{"compound": "monoclinic LaInSe₃", "space_group": "P2₁/m", "method": "DFT-PBEsol", "cell volume per atom [Å3/atom]": 28.5}
{"compound": "tetragonal InPt₂Pu₂", "space_group": "P4/mbm", "method": "HSE03", "remark": "not the ground state", "electronic DOS in a window of about ±0.2 eV centered on the Fermi energy [states/eV per atom]": 0.550, "spin polarization near EF [%]": 16.24, "largest atomic spin magnetic moment [μ_B]": 4.737}
{"compound": "tetragonal Ni₂TiSi₂(1 0 0) surface", "space_group": "P4/nmm", "system": "thickness t = 5.4 Å", "method": "MACE-MPA-0 (machine-learned potential)", "surface energy [J m⁻²]": 1.89}
{"compound": "orthorhombic ordered InTe₀.₇₅S₀.₂₅", "space_group": "Fmm2", "method": "DFT-PBEsol", "cell volume per atom [Å3/atom]": 29.3}
{"compound": "orthorhombic Mo₄WNb(0 1 0) surface", "space_group": "Cmm2", "system": "thickness t = 8.9 Å", "method": "r2SCAN+SOC", "remark": "doubtful: it includes the strain energy of another functional's geometry", "surface energy [J m⁻²]": 2.99}
{"compound": "cubic Zn₂Ti₃N(0 0 1) surface", "space_group": "P4₁32", "system": "thickness t = 8.4 Å", "method": "hybrid DFT (HSE06)", "work function Φ [eV]": 3.72}
{"compound": "monoclinic RhIrY₆O₁₄", "space_group": "C2", "method": "SevenNet-l3i5 (machine-learned potential)", "transverse acoustic velocity vT in polycrystalline form [km/s]": 3.071, "Debye temperature (elastic) [K]": 431.4}
{"compound": "WMoSiGe3", "space_group": "Amm2", "system": "neutral Si-on-W antisite, 36-atom cell", "method": "hybrid DFT (HSE06)", "electronic DOS in a window of about ±0.4 eV centered on the Fermi energy [states/eV per atom]": 0.235}
{"compound": "orthorhombic AlGa₂Mn₃(1 0 0) surface", "space_group": "Cmmm", "system": "thickness t = 7.6 Å", "method": "DFT (r2SCAN)", "average distance from each atom to its closest neighbor [angstrom]": 2.651, "film thickness measured between the outermost atomic centers [angstrom]": 6.010, "minimum atomic pair distance r_min [angstrom]": 2.636}
{"compound": "monoclinic Cr₂FeSe₄(0 1 0) surface", "space_group": "C2/m", "system": "thickness t = 9.0 Å", "method": "DFT-PBEsol", "work function Φ [eV]": 4.85}
{"compound": "AsPN2F4", "space_group": "Cm", "method": "r2SCAN+D3(BJ)", "shear modulus (VRH average) [GPa]": 6.71, "Hill Young's modulus EH [GPa]": 17.72, "PNF₂–AsNF₂ mixing energy (Cmc21 endmembers as reference) [meV/atom]": 7.979, "νH": 0.320}
{"compound": "tetragonal ordered Ag₃In₀.₂₅Al₀.₇₅", "space_group": "P4/mmm", "system": "neutral interstitial nitrogen atom, periodic cell with 32 atoms", "method": "DFT (r2SCAN)", "electronic DOS in a window of about ±0.4 eV centered on the Fermi energy [states/eV per atom]": 0.283}
{"compound": "hexagonal BiAuSr(112̄0) surface", "space_group": "P6₃mc", "system": "thickness t = 4.8 Å", "method": "DFT-PBEsol", "surface energy [J m⁻²]": 0.67}
{"compound": "magnesium metasilicate post-perovskite", "space_group": "Cmcm", "method": "HSE06+BSE", "RI at 589 nm (incl. excitons)": 1.819, "experiment": "MgSiO3 (clinoenstatite): refractive index = 1.654 (at 589 nm, single listed index)"}
{"compound": "orthorhombic Zr₂Ni₂Ge₃(0 1 0) surface", "space_group": "Cmcm", "system": "thickness t = 8.5 Å", "method": "HISS", "remark": "doubtful: it includes the strain energy of another functional's geometry", "surface energy [J m⁻²]": 1.07}
{"compound": "Mg5CuO6", "space_group": "C2/m", "system": "Ag substituting for Cu, 1 in 4", "method": "DFT (r2SCAN)", "lattice constant a [angstrom]": 5.276, "b [angstrom]": 8.842, "c-axis length [angstrom]": 5.280, "mean distance between the dopant and its 4 nearest neighbours [angstrom]": 2.172, "relative change in mean atomic volume [%]": 1.653}
{"compound": "Pt2Pd8Sn", "space_group": "P-1", "system": "neutral Pd vacancy (site 1 of 4), 33-atom cell, from the pure elements", "method": "hybrid DFT (HSE06)", "remark": "doubtful: it includes the strain energy of another functional's geometry", "energy of formation [eV]": 1.23}
{"compound": "orthorhombic WNbS₃Te", "space_group": "Pmm2", "method": "r2SCAN+rVV10", "lattice constant a [angstrom]": 3.353, "b [angstrom]": 12.88, "c-axis length [angstrom]": 5.794}
{"compound": "orthorhombic Ni₂Pt(0 0 1) surface", "space_group": "Cmcm", "system": "thickness t = 9.2 Å", "method": "MEAM (force field)", "surface energy [J m⁻²]": 2.02}
{"compound": "monoclinic Sn₂Au₅Sb₂(0 1 0) surface", "space_group": "C2/m", "system": "thickness t = 4.4 Å", "method": "hybrid DFT (HSE06)", "remark": "doubtful: the cells may differ in a second way, such as a distortion that only some of them made, so their differences needn't come from the stated change", "work function Φ [eV]": 4.79}
{"compound": "trigonal AlIn₂As₃", "space_group": "P3̄m1", "system": "neutral aluminum antisite on the arsenic site (next to 6 In), periodic cell with 24 atoms", "method": "DFT (r2SCAN)", "remark": "doubtful", "electronic DOS in a window of about ±0.4 eV centered on the Fermi energy [states/eV per atom]": 0.392}
{"compound": "trigonal PbCa₂I₆", "space_group": "P3̄1m", "method": "DFT (LDA)", "cell volume per atom [Å3/atom]": 37.5}
{"compound": "rhombohedral ZrHfAsP", "space_group": "R3m", "system": "neutral interstitial nitrogen atom, supercell size: 28 atoms, reference: pure elements", "method": "PET-MAD-S 1.6 (machine-learned potential)", "energy of formation [eV]": 0.35}
{"compound": "C54 titanium disilicide", "system": "lead at the silicon position, sublattice concentration 1/24", "method": "vdW-DF2", "electronic DOS in a window of about ±0.4 eV centered on the Fermi energy [states/eV per atom]": 0.391}